We ran PBEsol on a (100) film of Sc₅HfN₄ (thickness t ≈ 13 Å (ordered-cell indices), Bi substitution at the outermost Sc sites) and found that its workfunction is 3.9 eV.